Computed values

Crystal; Space group; Method; Result
MgNaN; P4/nmm, No. 129; r2SCAN+rVV10; "density 2.53 g/cm³; energy above competing phases 88 meV/atom; cohesive energy 3.06 eV/atom"
Nb₃IrS₆; P6₃22, No. 182; r2SCAN meta-GGA; bulk modulus 116 GPa